Computed values

r2SCAN+rVV10 run on Q³ α-cristobalite SiO2(101) surface (4.9 SiOH nm⁻²), band of the B-O stretch of O bonded to B and Si (mixed with the B-O stretch of O bonded to B and Hf; one mode per cell) at the reacting site after the step B-O-H* + HfCl4 → B-O-HfCl3* + HCl (earlier: BCl3 binds at O-H and loses Cl as HCl, then H2O replaces the grafted group's Cl with OH, releasing HCl (twice)), in-plane cell area of 1.6 nm² (remark: such values missed their lab check in r2SCAN+rVV10; the product may have lower forms) finished: harmonic vibrational wavenumber ν̃ = 1466 1/cm, harmonic vibrational frequency upon H-to-D isotopic substitution = 1462 1/cm